Computed values

Sb4Se3SI4 in #6 was studied in PBE+D3(BJ), where its mean atomic volume equals 30.3 A^3/atom.
Al2AsSb in #8 was studied in DFT-PBE, where its mean atomic volume equals 26.7 A^3/atom.
CaI2 in #164 was studied in r2SCAN+rVV10, where its mean atomic volume equals 40.2 A^3/atom.
Within PBE+D3(BJ), AgSbS3 in #12 (remark: doubtful: it relaxed to a cell whose proportions differ from the given one's by over 8%) is found to have a mean atomic volume of 23.0 A^3/atom.